Computed values

Ge3SiO8 in Cmmm
functional: G0W0 from r2SCAN
calculated difference between the direct and fundamental G0W0 band gaps without excitonic effects: 0.00 eV

V2O5 (vanadium(V) oxide) in Pnma
functional: G0W0 from r2SCAN
calculated difference between the direct and fundamental G0W0 band gaps without excitonic effects: 0.15 eV

Mg2AlNbO6 in R3
functional: G0W0 from r2SCAN
calculated difference between the direct and fundamental G0W0 band gaps without excitonic effects: 0.10 eV

C10N2SeF6 in P21
functional: G0W0 from r2SCAN
calculated difference between the direct and fundamental G0W0 band gaps without excitonic effects: 0.28 eV

SrLa2WO7 in P21/c
functional: G0W0 from r2SCAN
calculated difference between the direct and fundamental G0W0 band gaps without excitonic effects: 0.04 eV

K3VO4 in I-42m
functional: G0W0 from r2SCAN
calculated difference between the direct and fundamental G0W0 band gaps without excitonic effects: 0.22 eV

HgBeSe2 in I-42d
functional: G0W0 from r2SCAN
calculated difference between the direct and fundamental G0W0 band gaps without excitonic effects: 0.00 eV

C18H16N4S2 in P21/c
functional: G0W0 from r2SCAN
calculated difference between the direct and fundamental G0W0 band gaps without excitonic effects: 0.29 eV